Simulation summary

A neutral Sc monovacancy (V_Sc) in Sn2Pt2NbSc in Pmn2_1, orthorhombic (24-atom cell) was studied in r2SCAN meta-GGA, where its average outward relaxation of the first-neighbor shell around the defect equals -0.027 Å and its maximum atomic displacement in the host lattice equals 0.202 Å. The (001) surface of Ag3Au2 in C2/m, monoclinic (13.6 Å film) was studied in PET-OMAD-S (machine-learned potential), where its surface formation energy equals 1.26 J m-2. CoNb in P2/m, monoclinic was studied in GAM, where its calculated bandgap equals 0.00 eV. Within HSE12, a two-dimensional crystal of RhInF6 in C2/m, monoclinic (2 layers) is found to have an ionization potential of 9.48 eV. Ge substituting for B (site 1 of 6) in B8N3P4As in Pmm2 (1 in 32) was studied in PET-OMat-S (machine-learned potential), where its substitutional energy equals 2.41 eV. Within MACE-MPA-0+D3(BJ) (machine-learned potential), SnGe2SiO8 in P2/m, monoclinic (remark: doubtful: the cell and its end members may not have kept one structure) is found to have an enthalpy of mixing ΔH_mix from the P2/m end members Ge3SiO8 and Sn3SiO8 of 29.73 meV atom⁻¹. Within GGA-PBEsol, substitutional Fe on the Co site (Fe_Co) in CuCo2Si2 in P4/mbm, tetragonal (1 in 12) is found to have a density of electronic states g(E) within roughly 0.4 eV on either side of the Fermi level of 0.360 states/eV per atom. The (010) surface of CdPb2Se2Te in Immm, orthorhombic (12.1 Å film) was studied in r2SCAN meta-GGA, where its ionization potential equals 4.48 eV. Within r2SCAN+SOC, the (101) surface of RuYSb2 in P4/nmm, tetragonal (11.8 Å film) is found to have a surface formation energy of 0.99 J m-2. Within GGA-PBEsol, the (111) surface of cesium hexabromotungstate(IV) in Fm-3m, cubic (12.2 Å film) is found to have a density of electronic states g(E) within roughly 0.2 eV on either side of the Fermi level of 1.306 states/eV per atom. UOS in P4/nmm was studied in r2SCAN meta-GGA, where its maximum local spin moment equals 1.710 μ_B. Experimentally, it has an ordered moment of 1.9 μB (for U, neutron diffraction). CdNa6Ge2 in C2/m, monoclinic was studied in SG4, where its density of electronic states g(E) within roughly 0.4 eV on either side of the Fermi level equals 0.196 states/eV per atom.